Σ41 (443)[1-10] symmetric tilt grain boundary in bcc Mo by DFT-r2SCAN => smallest distance between two Mo atoms 2.38 Å
boundary in a bicrystal of WC-type MoP twinned on (42-61) by DFT-r2SCAN => smallest distance between two Mo atoms 2.69 Å, minimum Mo-P internuclear distance 2.23 Å, smallest distance between two P atoms 2.61 Å
tetragonal Mo2N by rev-vdW-DF2 (remark: has imaginary modes) => d_min(Mo-Mo) 2.788 Å, shortest molybdenum-nitrogen distance 2.091 Å, d_min(N-N) 2.914 Å
(201) symmetric tilt boundary with tilt axis [010] in C11b MoSi2 by DFT-r2SCAN => smallest distance between two Mo atoms 3.08 Å, minimum Mo-Si internuclear distance 2.39 Å, smallest distance between two Si atoms 2.20 Å